{"compound": "BiSc2Se5", "space_group": "C2/m, #12", "method": "r2SCAN+rVV10", "energy above the convex hull of competing phases [meV/atom]": 40, "cohesive energy Ec [eV atom⁻¹]": 4.39}
{"compound": "NaV3O6", "space_group": "P2_1/c, #14", "method": "r2SCAN", "enthalpy of formation [eV atom⁻¹]": -2.59}
{"compound": "Ag2ZnGeTe4", "space_group": "I-42m, #121", "method": "r2SCAN+rVV10", "incompressibility [GPa]": 48}
{"compound": "CaAs2Se4", "space_group": "P2_1/c, #14", "method": "r2SCAN", "computed smallest direct gap [eV]": 1.61}
{"compound": "Ti3Ag2Ge3", "space_group": "P2_1/m, #11", "method": "r2SCAN", "enthalpy of formation [eV atom⁻¹]": -0.41}
{"compound": "Mn2FeN2", "space_group": "I4/mmm, #139", "method": "r2SCAN", "largest atomic magnetic moment [μ_B]": 3.38, "magnetization [T]": 0.00, "magnitude of the spin polarization at the Fermi level [%]": 0.00, "energetic preference for ferromagnetism over the lowest-lying alternative ordering [meV per magnetic atom]": -211.1}
{"compound": "Ca5YNi3O12", "space_group": "C2, #5", "method": "r2SCAN", "largest atomic magnetic moment [μ_B]": 1.88, "magnetization [T]": 0.00, "energetic preference for ferromagnetism over the lowest-lying alternative ordering [meV per magnetic atom]": -4}
{"compound": "Sc2PtAl(110) slab", "space_group": "P4/mmm, #123", "method": "r2SCAN", "E_vac − EF [eV]": 4.00}
{"compound": "CoPd3Se", "space_group": "P21", "system": "double counting: fixed, bands: pbesol, kelvin: 600", "method": "PBEsol+DMFT at 600 K with a fixed double counting, paramagnetic", "PM-state E_gap (DMFT) [eV]": 0.0, "DMFT mass enhancement": 5.46, "Sommerfeld constant per formula unit calculated within DMFT [mJ/(mol K²)]": 111.3, "largest long-time local moment (z component, paramagnetic DMFT) [μ_B]": 1.58, "maximum DMFT instantaneous local moment √⟨m_z²⟩ [μ_B]": 1.86}
{"compound": "Al3NbO6", "space_group": "R-3m, #166", "method": "r2SCAN", "mass density [g/cm3]": 4.55, "energy above the convex hull of competing phases [meV/atom]": 73, "cohesive energy Ec [eV atom⁻¹]": 6.48}
{"compound": "WTcO4", "space_group": "I4_1md, #109", "method": "r2SCAN", "remark": "the magnetic order is undecided", "largest atomic magnetic moment [μ_B]": 0.76, "magnetization [T]": 0.18, "magnitude of the spin polarization at the Fermi level [%]": 71, "energetic preference for ferromagnetism over the lowest-lying alternative ordering [meV per magnetic atom]": 3}
{"compound": "Zr5O3", "space_group": "P21", "method": "r2SCAN", "enthalpy of formation [eV atom⁻¹]": -2.18}
{"compound": "SrTa2H7", "space_group": "Fd-3m, #227", "method": "a learned potential, on a structure that the potential relaxed and DFT didn't", "volume after relaxation with a machine-learning interatomic potential instead of DFT [Å³/atom]": 9.10, "MLFF formation energy E_form of the MLFF-optimised structure without DFT re-optimisation [eV atom⁻¹]": -0.315, "ML-potential decomposition energy (negative if stable, structure relaxed by the potential and not by DFT) [meV/atom]": 10}
{"compound": "Sb(TeO3)I", "space_group": "R32, #155", "method": "r2SCAN", "mass density [g/cm3]": 4.79, "cohesive energy Ec [eV atom⁻¹]": 3.43}
{"compound": "beta-cobalt pyroarsenate", "space_group": "C2/m, #12", "method": "r2SCAN+U", "remark": "the crystal is unstable", "energy cost of O2 loss [eV per molecule]": 2.61}
{"compound": "Nb5Si3", "space_group": "P63/mcm", "system": "(0001) surface", "method": "r2SCAN", "E_vac − EF [eV]": 3.61}